We ran DFT-PBE on La2RhGe2 in C2/m, #12 and found that its computed band gap is 0.00 eV.
When Hf5Zr4C in P-3m1, #164 (without spin polarization) is calculated with DFT-r2SCAN, the computed band gap is 0.00 eV.